We ran r2SCAN on the (100) facet of HfO₂ [P4₂/nmc, #137] (10.7 Å film) (remark: doubtful: it includes the strain energy of another functional's geometry) and found that its specific surface energy is 1.3 J/m². When MgZnSi₂N₄ [Pc, #7] is calculated with BLYP, the E_mix (ref. ZnSiN₂ and MgSiN₂, both Pna21) is -4.532 meV atom⁻¹.